Simulation summary

At the r²SCAN level, β-barium tetraborate shows a net magnetic moment μ of 0.0 Bohr magnetons per atom.

At the r²SCAN level, lithium metavanadate (LiVO3) [Cc] shows a net magnetic moment μ of 0.0 Bohr magnetons per atom.

At the Boltzmann equation in the hybrid HSE06 level, BaLa3SbSi3O13 [P21] (temperature: 300) shows a mean phonon thermal conductivity at 300 K from Boltzmann transport with the HSE06 hybrid functional of 0.81 W m-1 K-1, a lattice thermal conductivity along the least conductive direction at 300 K (BTE, HSE06) of 0.78 W m-1 K-1, a κ_L,max/κ_L,min at 300 K (HSE06, BTE) of 1.08, an average frequency-normalised phonon broadening at 300 K at the HSE06 level of 5.4 % and an off-diagonal fraction κ_OD/κ_L at 300 K from phonon Boltzmann transport at the HSE06 level of 52.44 %.

At the B3LYP level, Li2ZnAl2(CN2)5 [C222] shows a static relative permittivity of 6.